Computed values

formula & space group & system & theory & remark & result \\
\hline
intermetallic ZnIn₄Ga₅ & P1, no. 1 & Ge-on-Ga substitution (site 2 of 5), 1-in-15 replacement & SevenNet-0 (machine-learned potential) & - & energy of substitution 0.21 eV \\
YRhBi2 & P4/nmm & (100) surface, 11.3 Å film & GGA-PBEsol & doubtful & near-Fermi-level density of states (DOS, window half-width ≈ 0.2 eV) 0.605 states/eV per atom \\